Within PBEsol+DMFT, the (100) surface of Ir3Co in Imm2 (6.7 Å film) is found to have a maximum dynamically screened moment of a d shell in the paramagnetic state of 1.246 Bohr magnetons, a maximum equal-time d-shell moment of 1.785 Bohr magnetons and a quasi-particle mass in units of the bare band mass of 1.718. W substituting for Ti (7-fold site) in Ti2PdNiSi4 in Pm (1 in 8) was studied in PBEsol+DMFT, where its maximum dynamically screened moment of a d shell in the paramagnetic state equals 0.128 Bohr magnetons and its maximum equal-time d-shell moment equals 1.649 Bohr magnetons. ScRh3B4 in P63/m, No. 176 was studied in PBEsol+DMFT, where its maximum dynamically screened moment of a d shell in the paramagnetic state equals 0.000 Bohr magnetons and its maximum equal-time d-shell moment equals 1.266 Bohr magnetons. V_S^{0} (site 2 of 3) in TiSn3S7Se in R3m, No. 160 (24-atom cell) was studied in PBEsol+DMFT, where its maximum dynamically screened moment of a d shell in the paramagnetic state equals 0.000 Bohr magnetons and its maximum equal-time d-shell moment equals 1.451 Bohr magnetons. Within PBEsol+DMFT, RhPdIn2 in P4/mmm, No. 123 is found to have a maximum dynamically screened moment of a d shell in the paramagnetic state of 0.099 Bohr magnetons and a maximum equal-time d-shell moment of 1.133 Bohr magnetons. Within PBEsol+DMFT, a NbCoP(010) slab in Pnma, No. 62 (3.6 Å film) is found to have a maximum dynamically screened moment of a d shell in the paramagnetic state of 0.151 Bohr magnetons and a maximum equal-time d-shell moment of 1.717 Bohr magnetons. Within PBEsol+DMFT, Al substituting for Pt (site 1 of 5) in NbMnPt14 in P4/mmm (1 in 28) is found to have a maximum dynamically screened moment of a d shell in the paramagnetic state of 3.999 Bohr magnetons and a maximum equal-time d-shell moment of 4.095 Bohr magnetons. Nb_Mn in MnSn2 (manganese distannide) in I4/mcm, No. 140 (1 in 8) was studied in PBEsol+DMFT, where its maximum dynamically screened moment of a d shell in the paramagnetic state equals 3.087 Bohr magnetons and its maximum equal-time d-shell moment equals 3.339 Bohr magnetons. Within PBEsol+DMFT, a RuGeSi(001) slab in P4/nmm, No. 129 (5.4 Å film) is found to have a maximum dynamically screened moment of a d shell in the paramagnetic state of 0.062 Bohr magnetons, a maximum equal-time d-shell moment of 1.417 Bohr magnetons and a quasi-particle mass in units of the bare band mass of 1.060. Within PBEsol+DMFT, Fe4Co3Pd in I41/amd is found to have a maximum dynamically screened moment of a d shell in the paramagnetic state of 2.448 Bohr magnetons and a maximum equal-time d-shell moment of 2.700 Bohr magnetons. NaMnSi2O6 clinopyroxene was studied in PBEsol+DMFT, where its maximum dynamically screened moment of a d shell in the paramagnetic state equals 3.907 Bohr magnetons and its maximum equal-time d-shell moment equals 3.979 Bohr magnetons. Within PBEsol+DMFT, Ba2SrRuO6 in R-3, No. 148 (remark: not the ground state) is found to have a maximum dynamically screened moment of a d shell in the paramagnetic state of 1.381 Bohr magnetons and a maximum equal-time d-shell moment of 2.071 Bohr magnetons.